Q: What does hybrid DFT (HSE06) give for LaB3O6 in R3?
A: The electronic dielectric constant is 3.47, the minimum optical phonon frequency at q = 0 is 148 cm-1 and the frequency of the highest optical mode at the Γ point (LO–TO splitting included) is 1211 cm-1.

Q: What does PBEsol+U give for CsCoBr3 (cesium cobalt bromide) in P6_3/mmc?
A: The electronic dielectric constant is 3.83, the minimum optical phonon frequency at q = 0 is 35 cm-1 and the frequency of the highest optical mode at the Γ point (LO–TO splitting included) is 219 cm-1.

Task: estimate the DFT (r2SCAN) result for Lu2Ti2O5Se2 in I4/mmm.
Answer: electronic dielectric constant 6.99, minimum optical phonon frequency at q = 0 49 cm-1 and frequency of the highest optical mode at the Γ point (LO–TO splitting included) 1017 cm-1

Task: estimate the DFT (r2SCAN) result for reidite-type hafnium silicate.
Answer: electronic dielectric constant 4.02, minimum optical phonon frequency at q = 0 151 cm-1 and frequency of the highest optical mode at the Γ point (LO–TO splitting included) 1026 cm-1
Experimentally, HfSiO4 (phase not stated) has an electronic permittivity of 3.8.